Simulation summary

r²SCAN+rVV10 gives the short-circuited Ru(0001)/Pca2_1-Hf0.5Zr0.5O2(111)/Ru(0001) heterostructure (6 cation planes thick, ordered alloy, hcp Ru strained to fit the film, abrupt single-domain model, polarization counted from cubic fluorite, with Zn in place of all the outermost cations and 1 O removed for each outermost cation at its top interface, polarized toward the top interface) (remark: not checked against measurements) an out-of-plane electric field in the film (negative when opposite to the polarization) of 5.2 MV/cm.

TASK on r²SCAN+rVV10 geometries predicts that the short-circuited Mo(110)/Pca2_1-Hf0.5Zr0.5O2(001)/Mo(110) heterostructure (8 cation layers, chemically ordered alloy, +1% biaxial epitaxial strain, body-centered cubic Mo strained into lattice match with the film, sharp-interface monodomain model, P relative to Fm-3m fluorite) (remark: not checked against measurements) has an out-of-plane electric field in the film (negative when opposite to the polarization) of -1.4 MV/cm.

LDA on r²SCAN+rVV10 geometries predicts that a short-circuited TiN(111)/Hf0.5Zr0.5O2(001)/TiN(111) capacitor with a polar Pca2_1 film and Ti-terminated electrodes (t = 8 cation layers, ordered alloy, B1 TiN strain-matched to the film, abrupt monodomain model, P = 0 for cubic fluorite, 1/2 excess H per outermost cation at the top interface, P pointing from bottom to top) (remark: not checked against measurements) has an out-of-plane electric field in the film (negative when opposite to the polarization) of 2.5 MV/cm.

TASK on r²SCAN+rVV10 geometries gives a shorted capacitor of wurtzite Al0.67Sc0.33N (0001) between Mo(110) electrodes (8 cation planes thick, ordered alloy with zigzag chains of the rarer cation, bcc Mo strained to fit the film, abrupt single-domain model, with 1/3 N removed and 1/3 O added for each outermost cation at its top interface, polarized away from the top interface) (remark: not checked against measurements) an out-of-plane electric field in the film (negative when opposite to the polarization) of 2.3 MV/cm.